When a sheet of Sb2Se3 is calculated with MACE-MPA-0 (machine-learned potential), the E_form is -0.25 eV atom⁻¹. When TaW3CN3 (P3m1) is calculated with revPBE+SOC (remark: doubtful: it includes the strain energy of another functional's geometry), the E_form is -0.20 eV atom⁻¹. When Ga2PAs (Pmc21) is calculated with DFT-PBEsol, the E_form is -0.35 eV atom⁻¹. We ran DFT-PBE on CaAl2Ge2 (P-3m1) and found that its E_form is -0.39 eV atom⁻¹. When AgCuAl (Imm2) is calculated with PET-OMat-S (machine-learned potential), the E_form is -0.11 eV atom⁻¹. We ran DFT-r2SCAN on PdSeS (Pca21) (remark: doubtful: it includes the strain energy of another functional's geometry) and found that its E_form is -0.32 eV atom⁻¹. When MgCdZn2O4 (Pm) is calculated with MACE-MPA-0+D3(BJ) (machine-learned potential), the E_form is -1.77 eV atom⁻¹. We ran DFT-PBE on Ba3ZrTi2O9 (P-3m1) (remark: doubtful: it includes the strain energy of another functional's geometry) and found that its E_form is -3.12 eV atom⁻¹. We ran DFT-PBEsol on Zr5AlSn3 (P63/mcm) and found that its E_form is -0.68 eV atom⁻¹. When Hf2ZrTi2N5 (Imm2) is calculated with DFT-PBE, the E_form is -1.72 eV atom⁻¹. When Li2MnTa3O8 (R3m) is calculated with DFT-PBE (remark: doubtful: it includes the strain energy of another functional's geometry), the E_form is -2.29 eV atom⁻¹. We ran PET-OMAD-S (machine-learned potential) on Si4GeCSn2 (Cm) and found that its E_form is 0.25 eV atom⁻¹. When Ba4Ti2PtO10 (Cmce) is calculated with DFT-r2SCAN (remark: doubtful: it includes the strain energy of another functional's geometry), the E_form is -2.89 eV atom⁻¹. When Co2GeSi (P21) is calculated with DFT-PBE, the E_form is -0.38 eV atom⁻¹. When a sheet of CoC2N2S2 (C2/m) (1 ML) is calculated with DFT (LDA), the E_form is 0.09 eV atom⁻¹. As measured, AlAs (F-43m) has a formation enthalpy of -116.3 kJ/mol (cubic, 298 K). When zinc-blende AlAs is calculated with PET-OMat-S (machine-learned potential), the E_form is -0.48 eV atom⁻¹.